Computed values

Fe₂Co₂Pd₄As₃P (#42), +1.2% shear, axes [010] and [001]; HSE; density of states within about 0.4 eV of the Fermi level 0.397 states/eV per atom; energy relative to the unstrained cell 0.242 meV/atom; shear stress 0.473 GPa